DFT results

Calculations on Nb5ZrN6 (P-3m1, #164) with GGA-PBE yield a density of states N(E) averaged over approximately E_F ± 0.4 eV of 0.460 states/eV per atom.

With GGA-PBE, we obtain for Hf4ZnSi (I422, #97) (-2% uniaxial strain along [110]) a lattice parameter a of 6.568 Å, a c of 5.296 Å, a crystallographic density D_x of 11.74 g/cc, a mean nearest-neighbour (NN) spacing of 2.759 Å, a shortest Zn–neighbor distance in the first coordination shell of 2.648 Å and a distance from zinc to the furthest atom in its first coordination sphere of 2.830 Å.